First-principles data

With DFT-r2SCAN, we obtain for Cu2 O4 Zn1 in I4₁/a (under biaxial strain of +2.4% in the (001) plane) a calculated min. direct gap of 0.654 eV.
With PBEsol+DMFT, we obtain for Ga1 Mo4 Ni1 S8 in F4̄3m (constrained to the Cr₄NiGaS₈ lattice) a calculated band gap of 0.0 eV.
With DFT-r2SCAN, we obtain for Cu1 Fe1 Zr3 in Fmmm a ΔEf of 0.0 eV per atom.
With DFT-r2SCAN, we obtain for Al6 Ga1 N1 Sb6 in Cm a calculated band gap of 0.0 eV.
Calculations on Pd2 Si2 U1 in I4/mmm (ε_biax = +3.6% in the (001) plane, all other strains zero) with DFT-HSE06 yield a N(E) within ~0.4 eV of EF of 0.572 states/eV per atom.
Calculations on RbPb2F5 in I4/mmm with r²SCAN+rVV10 yield a Debye temperature (elastic) of 219.4 K.
With rVV10, we obtain for C₉H₇As₃ in P1̄ (at a pressure of 4 GPa) a volume per atom of 11 Å^3/atom.
Calculations on Heusler FeCo₂Ge in Fm3̄m (under biaxial strain of -1% in the (110) plane) with DFT-r2SCAN yield a crystal density of 8.939 g/cc, a ⟨dNN⟩ of 2.444 Å, a shortest Fe–neighbor distance in the first coordination shell of 2.445 Å, a largest Fe–ligand distance in the first coordination shell of 2.473 Å and a lattice strain Δd/d0 of the (110) planes of 0.728 %.
Calculations on As2 Mg1 O6 in P4̄2₁m with HLE17 yield an electron effective mass of 0.25 m₀.
Calculations on D023 Pd₃In (+1.5% strain along the [001] axis, no transverse cell relaxation) with r²SCAN-L (remark: doubtful: the average over energy may be far from the value at the Fermi level itself, and can even change the other way) yield a N(E) within ~0.2 eV of EF of 0.362 states/eV per atom.
With DFT-r2SCAN, we obtain for Cl1 Eu1 H1 in P4/nmm (+1% strain along the [110] axis, no transverse cell relaxation) a magnetic moment of 2.3 Bohr magnetons per atom.
With rVV10, we obtain for C6H3Cl3 in C2/c (remark: doubtful) an electron effective mass of 1.14 m₀.
Calculations on Bi1 O2 in C2/c (under biaxial strain of +3% in the (001) plane) with DFT-r2SCAN yield a mean biaxial stress (tension positive) of 4.659 GPa.
Calculations on Al2 Ir2 Ni1 Ru3 in P4/mmm with vdW-DF2 yield a N(E) within ~0.2 eV of EF of 0.716 states/eV per atom.
With HLE17, we obtain for Au2 Ba4 Bi1 P1 in Pmmm (remark: doubtful) a direction-averaged hole mass mh (harmonic mean) of 0.230 m₀.
With GLLB-SC, we obtain for C₈H₆Se₂ in P2₁/c (at a pressure of 2 GPa) (remark: doubtful) an electron effective mass of 2.14 m₀.
With r²SCAN+rVV10, we obtain for PbGe14Si in P3m1 (at 2 GPa) a calculated band gap of 0.0 eV.
With revM06, we obtain for Cd3 Se2 Te1 in P31m a calculated min. direct gap of 2.720 eV.
With WC, we obtain for Al3 Mo1 Ti4 in P4/mmm a N(E) within ~0.2 eV of EF of 0.789 states/eV per atom.
With DFT-PBEsol, we obtain for Co3 Cu6 Ni2 Rh1 in I4/mmm a shear sound speed (polycrystalline) of 2.663 km/s and a Debye temperature (elastic) of 398.2 K.
Calculations on Cd1 Li3 Ni4 Sc8 in I4/mmm with DFT-PBEsol yield a volume per atom of 18 Å^3/atom.
Calculations on Ge2 Nb1 Pd3 in P6₃/mmc with MS2 yield a N(E) within ~0.4 eV of EF of 0.690 states/eV per atom.
Calculations on ordered LiAlSe₀.₅Te₁.₅ in C2 with SG4 yield a ΔEf of -0.7 eV per atom.
With vdW-DF, we obtain for Ba1 Mn1 O4 Pb1 in I4mm a largest on-site spin moment of 2.467 μB.